- Zr2Sn2FeCo (P4212): r²SCAN magnetic moment per atom 0.51 μB per atom
- In3Ni2Mn (P4/mmm), under 4.5 GPa: PBEsol magnetic moment per atom 0.00 μB per atom